First-principles data

r2SCAN+rVV10 gives a 5-atom Ta cluster on α-cristobalite SiO2(101) with 4.9 single silanols per nm² (lowest heaped or upright form) (remark: may include a change of the surface itself; the program warned about an electronic state) a minimum Ta-Ta interatomic distance in the cluster of 2.49 Å, a min. distance to a surface oxygen atom of 2.17 Å, a sum of the Bader charges of the cluster atoms of 1.19 e, a net Hirshfeld spin moment of the cluster of 0.9 μ_B and an adhesion energy relative to the free cluster frozen in its supported geometry (positive = bound) of 3.31 eV.
r2SCAN+rVV10 predicts that a 2-atom Ta cluster on Cu(111) (lowest flat-lying form) has a minimum Ta-Ta interatomic distance in the cluster of 2.32 Å, a min. distance to a surface copper atom of 2.49 Å, a sum of the Bader charges of the cluster atoms of 0.95 e, a net Hirshfeld spin moment of the cluster of 0.5 μ_B and an adhesion energy relative to the free cluster frozen in its supported geometry (positive = bound) of 6.56 eV.